Computed values

compound; case; functional; remark; result
amorphous InGaZnO4 of low density (4.75 g/cm³); "O atom (bonded to 2 Ga and 1 Zn; 3.56 Å from the defect) at interstitial H (charge -1; as a hydroxyl; nearest metals Ga at 2.4 Å, Zn at 2.7 Å, In at 2.7 Å, In at 2.9 Å and Ga at 2.9 Å)"; HSE06 on r2SCAN geometries; "such values missed their lab check; a learned potential made the glass; it may ionize in a larger cell; metals trap two of the electrons, and in HSE06 such forms are almost never as stable as charge +1"; C_Q(¹⁷O) 6.00 MHz
non-crystalline In-Zn oxide of metal composition In:Zn = 1:3; "O atom (bonded to 2 In and 2 Zn; 2.88 Å from the defect) at an O vacancy holding one H (charge +1; as H on metal; the missing O was bonded to 1 In and 3 Zn; nearest metals Zn at 1.9 Å, Zn at 1.9 Å, Zn at 2.5 Å, In at 2.7 Å and In at 3.3 Å)"; LAK on r2SCAN geometries; "such values missed their lab check; a learned potential made the glass; the structure isn't a minimum in HSE06"; C_Q(¹⁷O) 1.71 MHz
amorphous mixed oxide of indium, gallium and zinc in the atomic proportions 4:2:3; "O atom (bonded to 1 In, 1 Ga and 1 Zn; 2.67 Å from the defect) at interstitial H (charge -1; as H on metal; nearest metals In at 1.8 Å, In at 2.1 Å, Zn at 2.5 Å, Ga at 2.5 Å and Zn at 3.2 Å)"; r2SCAN meta-GGA; "such values missed their lab check; a learned potential made the glass; usually not the lowest form at this charge"; "C_Q(¹⁷O) 5.93 MHz; electric field gradient asymmetry parameter 0.07"
amorphous mixed oxide of indium, gallium and zinc in the atomic proportions 3:1:2; O atom (bonded to 3 In and 1 Zn at 1.98 to 2.20 Å), pristine structure from quench run 3; r2SCAN with semicore states; "such values missed their lab check; a learned potential made the glass"; C_Q(¹⁷O) 1.17 MHz